Formula & Symmetry & Case & Theory & Remark & Result \\
\hline
bare Mo(110) & - & reaction Mo(NMe2)4 → Mo(NMe2)3* + NMe2* (Mo(NMe2)4 = tetrakis(dimethylamido)molybdenum) at a full inhibitor layer of (dimethylamino)trimethylsilane (bound by SiMe3(NMe2) → SiC5H14N* + ½ H2; 2.0 per nm²), less one molecule per cell,, 1.54 nm² cell & rev-vdW-DF2//r2SCAN+rVV10 & not checked against measurements & energy of the transition state with respect to the separated reactants -2.60 eV; Ea from the adsorbed state 0.10 eV; shift of the transition-state energy by the inhibitor, inhibited less uninhibited surface, each at its best site 1.25 eV; ΔE, separated reactants → adsorbed products -3.12 eV \\
amorphous InGaZnO4 of low density (5.24 g/cm³) & - & In atom (neighbours O at 2.05, 2.17, 2.18, 2.19, 2.29 and 2.60 Å; nearest metal Zn at 3.14 Å; 4.47 Å from the defect) at an O vacancy (charge +1; the missing O was bonded to 2 Ga and 1 Zn; nearest metals Ga at 1.8 Å, Ga at 1.8 Å, Zn at 2.2 Å, Ga at 3.2 Å and In at 3.4 Å) & LAK on r2SCAN geometries & not checked against measurements; a learned potential made the glass; the isotropic part lacks core polarization; this form is never the stable one in HSE06 & ¹¹⁵In isotropic hyperfine coupling constant 75.4 MHz; principal ¹¹⁵In hyperfine coupling constant of least magnitude 72.7 MHz; ¹¹⁵In HFCC (intermediate-magnitude principal component) 72.9 MHz; A_max(¹¹⁵In) (hyperfine principal value of largest magnitude) 80.4 MHz \\
an N dangling bond (backed by two Si) near the interface of nitrided SiO2 on Si(001) & - & 2.0 Å into the amorphous SiO2 from interface 2 & HSE06 & one site in one model & net spin polarization N↑ − N↓ in charge state 0 1 μ_B; nearest-neighbour distance of the N atom (N–Si), q = 0 1.725 angstrom; IAO charge of the N atom, charge state 0 -0.80 e; maximum Hirshfeld spin moment on a single atom (N), charge state 0 0.74 μ_B \\
amorphous indium gallium oxide with an atomic In:Ga ratio of 1:2 & - & H atom (neighbours Ga at 1.67 Å (which has 4 O), In at 2.04 Å (5 O); nearest O at 2.48 and 2.49 Å) at an O vacancy holding one H (charge 0; as H on metal; the missing O was bonded to 3 In and 1 Ga; nearest metals Ga at 1.8 Å, In at 2.2 Å, In at 2.4 Å, In at 2.8 Å and Ga at 3.0 Å) & HSE06 on r2SCAN geometries & not checked against measurements; a learned potential made the glass; this form is never the stable one in HSE06 & ¹H a_iso 22.8 MHz; weakest principal hyperfine coupling to the hydrogen-1 nucleus 20.3 MHz; ¹H hyperfine interaction along the principal axis of second-strongest coupling 20.8 MHz; principal value of A(¹H) with the largest magnitude 27.3 MHz \\
amorphous Al2O3 surface bearing 7.2 OH groups per nm² & - & reaction C3H9Si* + H2 → C3H10Si + H* at a full inhibitor layer of chlorotrimethylsilane (bound by SiMe3Cl + H* → SiC3H9* + HCl; 2.7 per nm²), A = 1.11 nm², P = 10 Pa & transition-state theory on rev-vdW-DF2//r2SCAN+rVV10 & r2SCAN+rVV10 missed its lab check on layers' densities and losses; one patch of a glass that a learned potential made; the slab has a lower form; with estimated vibrations & log10[k(250 °C)/s⁻¹] for the adsorbed precursor state reacting -11.0 \\
freestanding (011)-oriented ZrO2 thin film 8 cation layers thick, cut from the ferroelectric orthorhombic Pca2_1 phase & - & P along c, 1 Cl⁻ added to the P+ surface and 1 H⁺ to the P− surface per 38 Å² & r2SCAN on r2SCAN+rVV10 geometries & not checked against measurements; sensitive to the arrangement of H & ΔE_vac (P+ surface minus P− surface) 2.64 eV \\
wurtzite-structure Al0.75Sc0.25N with 4.17% of its cation sites occupied by Y & - & no applied stress, one SQS realization with cell contents Al34Sc12Y2N48, uniformly poled (one domain) & HSE06 & the same calculation in r2SCAN+rVV10 missed its lab check & piezoelectric coefficient d33 16.1 pm/V; piezoelectric coefficient d31 -6.0 pm/V; piezoelectric coefficient d15 -2.8 pm/V; effective thin-film piezoelectric constant d33,f, clamped in plane, along c 9.57 pm/V \\
isolated system of one neutral aluminum atom and one neutral antimony atom & - & pair energy minus the sum of the isolated-atom energies, lowest state found & scalar-relativistic Hartree-Fock & not checked against measurements & interaction energy at a separation of 0.2 Å 11650.6 eV; interaction energy at a separation of 0.25 Å 7189.1 eV; interaction energy at a separation of 0.3 Å 4789.1 eV; interaction energy at a separation of 0.35 Å 3339.5 eV; interaction energy at a separation of 0.45 Å 1703.9 eV; interaction energy at a separation of 0.5 Å 1261.7 eV \\
reaction MoF6* + SiH3* → MoF5* + SiH3F* on Si-terminated hexagonal MoSi2(10-11) & - & - & rev-vdW-DF2 & this method puts whole depositions too far uphill; the surface itself rearranges & reaction energy at infinite separation of the adsorbed species -0.26 eV \\
L12 AlZr3 & - & monocrystalline with (110) top facet, current flow in the plane of that facet and normal to [001], zero surface specularity & r2SCAN + a Boltzmann size-effect model & not checked against measurements; its bulk resistivity comes from a calculation that missed its lab check & ρ(295 K) of a square wire, w = h = 5 nm 60.8 micro-ohm cm; ρ(295 K) of a square wire, w = h = 10 nm 48.2 micro-ohm cm; ρ(295 K) of a square wire, w = h = 20 nm 41.8 micro-ohm cm \\
gaseous HfC15ClH36N9, the monomer of Hf2(C5H12N3)6Cl2 (C5H12N3 has SMILES CN(C)C(=[N-])N(C)C) & - & from the crystal with space group P-1, 1 formula unit per primitive cell & rev-vdW-DF2 & - & dipole moment 6.08 D \\
CHCOH adsorbed on the Ru (10-11) facet & - & - & detailed balance with unit sticking on r2SCAN+rVV10//rev-vdW-DF2 & the same calculation in rev-vdW-DF2 missed its lab check on binding energies & base-10 logarithm of the desorption rate constant in s⁻¹ at 200 °C -26.8; base-10 logarithm of the desorption rate constant in s⁻¹ at 300 °C -19.0; base-10 logarithm of the desorption rate constant in s⁻¹ at 400 °C -13.6 \\
amorphous Si3N4 with 4.3 NH2 and 4.3 NH per nm² & - & surface Si atom (bonded to 3 N, and to F of the adsorbate; 2.4 Å below the adsorbate-free surface's top heavy atom) beside reacted NF3 (split into N2 (with N from the slab, with no bond to the surface), 2 × F (on Si) and HF (with H from the slab, with no bond to the surface)), coverage 0.86 per nm² & PBEsol ΔSCF on r2SCAN+rVV10 geometries & its lab check passed, but had no case like this; one small patch, and a learned potential made the glass; the surface is metastable, as it has a lower form; other products may be lower & Si 2p3/2 XPS peak position on a binding-energy scale zeroed at the adsorbate-free surface's vacuum level and calibrated with one measured line 105.60 eV; Si 2p3/2 CLS relative to the substrate component 0.49 eV \\
gas-phase abstraction Ru(C6H6)(chd) + CH3 → Ru(cyclo[CH2CHCHCHCHCH])(C6H6) + CH4 & - & chd: 1,3-cyclohexadiene & PW6B95-D3(BJ)//ωB97X-D3(BJ) & the same calculation in ωB97M-V missed its lab check on transition metals' reaction enthalpies & enthalpy change of the reaction at 298 K -92.6 kJ/mol \\
single Pd-for-Al substitution in the terminating Al plane of RuAl(100) & - & - & rev-vdW-DF2 & this method missed its lab check on pure metals & substitution energy of Pd for Al relative to bulk Pd and bulk Al 1.16 eV; segregation energy E_seg with respect to the same type of site at a depth of 5.8 Å (negative if this site is favoured) -1.09 eV \\
a-InGaZnO (In:Ga:Zn = 1:1:4) & - & O atom (of a hydroxyl; neighbours Ga at 1.94 Å (which has 5 O), Zn at 2.03 Å (4 O); H at 0.968 Å; 0.97 Å from the defect) at interstitial H (charge +1; as a hydroxyl; nearest metals Ga at 2.5 Å, Zn at 2.5 Å, Zn at 2.6 Å, Zn at 2.7 Å and In at 2.8 Å) & r2SCAN ΔSCF & a learned potential made the glass; without the cell's charged background, about 0.2 eV higher per unit of positive charge & O 1s core-level binding energy shift relative to the O average in the defect-free film 1.76 eV \\
RhOBr2⁻(g) → RhOBr⁻(g) + Br(g) & - & - & ωB97M-V//ωB97X-D3(BJ) & not checked against measurements; unsure, as CCSD(T) disagrees & ΔE of dissociation at 0 K 2.72 eV \\
silicon atom replacing gallium in a free-standing GaSe monolayer & - & - & dielectric-dependent range-separated hybrid r2SCAN & such values missed their lab check & charge-state transition level (−/+) referenced to the VBM 2.58 eV; charge-state transition level (−/+) under the CBM 1.16 eV; vacuum-aligned ε(+1/-1) -4.21 eV \\
gas-phase dissociation GeH3(OMe) → GeH2(OMe) + H & - & - & r2SCAN-D4//ωB97X-D3(BJ) & not checked against measurements & bond strength (BDE, 0 K) 3.37 eV \\
O vacancy with one H inside, in amorphous GaZnO (cation ratio Ga:Zn = 2:1) & - & - & HISS & a learned potential made the glass; not checked against measurements & σ of the lowest single-hop energy barrier over sites, metal-bound H → hydroxyl, charge +1 0.37 eV; site-to-site standard deviation of the lowest H hopping barrier, metal-to-metal hops, q = +1 0.70 eV \\
reaction RhO(cod)* → Rh(cod)* + O* on Rh(211) & - & cod: 1,5-cyclooctadiene & harmonic transition-state theory on rev-vdW-DF2 & this method missed its lab check on barriers & log₁₀ of the forward rate constant kf (s⁻¹) at 200 °C 10.3; log₁₀ of the forward rate constant kf (s⁻¹) at 300 °C 10.8; log₁₀ of the forward rate constant kf (s⁻¹) at 400 °C 11.1; log10 of the reverse rate coefficient in s⁻¹ per surface site at 300 °C, for unit coverages of the reacting species 6.5 \\
SiCl4(ads) → SiCl3(ads) + Cl(ads) on Ni-terminated δ-Ni2Si(100) (axes b < a < c) & - & - & rev-vdW-DF2 & not checked against measurements & reaction energy at infinite separation of the adsorbed species -1.15 eV \\
Al3Sc & Pm-3m & Ag on Al's site, rich limits set by the pure elements or spontaneous vacancies, ignoring other compounds & r2SCAN & not checked against measurements & defect formation energy of dissolved Ag, Al-rich chemical potentials, bulk Ag reference 0.15 eV; defect formation energy of dissolved Ag, Sc-rich chemical potentials, bulk Ag reference -0.51 eV \\
elementary step SiH2I* + * → SiHI* + H* on CoSi2(111) with Si termination & - & - & rev-vdW-DF2 & this method missed its lab check & transition-state energy relative to the adsorbed reactant 0.22 eV \\